DFT results

With DFT-PBEsol, we obtain for Mn3Co(100) surface (space group I4/mmm) (3.5 Å film) an average nearest-neighbor distance ⟨d_NN⟩ of 2.375 Å, a distance between the top and bottom atomic planes of the slab of 4.337 Å and a minimum distance between any two atoms of 2.328 Å.
With AM05, we obtain for a (001) slab of Ag8Cu (about 11 Å thick ({311} on the underlying cubic axes), with Au for the outermost Ag) a D(E) averaged from about 0.2 eV below to about 0.2 eV above E_F of 0.265 states/eV per atom.
With r2SCAN+SOC, we obtain for IrPt11Ag4 (space group Amm2) (close pair) a D(E) averaged from about 0.4 eV below to about 0.4 eV above E_F of 0.847 states/eV per atom.
Calculations on the (010) surface of NpPt (space group Cmcm) (15.4 Å film) with DFT-r2SCAN (remark: doubtful: the cells may be in different spin or electronic states, so their differences needn't come from the stated change) yield a net magnetization of 2.05 Bohr magnetons per atom.
With DFT-PBEsol, we obtain for Sc2IrPt(110) surface (space group P4/mmm) (4.5 Å film) (remark: doubtful) a D(E) averaged from about 0.2 eV below to about 0.2 eV above E_F of 0.665 states/eV per atom.
Calculations on Sc3Sn3Si2 (space group P-62m) with MS2 yield a calculated VBM–CBM gap of 0.00 eV.
With DFT-HSE06, we obtain for Ga3Al2P4As (space group Cm) a calculated VBM–CBM gap of 1.89 eV.
With MS2, we obtain for a neutral Hf vacancy in HfTi3P2 (space group I4mm) (30-atom cell) a D(E) averaged from about 0.4 eV below to about 0.4 eV above E_F of 0.686 states/eV per atom.
With DFT-PBEsol, we obtain for Mg3Sc2SiO8 (space group Cm) a ΔH_f of -3.08 eV/atom.
With PBEsol+D3(BJ), we obtain for InAlTe2S (space group Cm) a calculated VBM–CBM gap of 0.43 eV.
Calculations on a two-dimensional crystal of RhTeBr (space group P21/m) (2 layers) with HSE06+D3 yield a calculated direct band gap of 1.613 eV.
Calculations on Sr3P2(10-10) surface (space group P-3m1) (17.6 Å film) with PET-OMat-S+D3(BJ) (machine-learned potential) yield a surface energy per unit area of 1.17 J/m^2.